DFT-r2SCAN run on Y2Ti3N6 (space group #12) finished: net magnetic moment μ = 0.00 μ_B/atom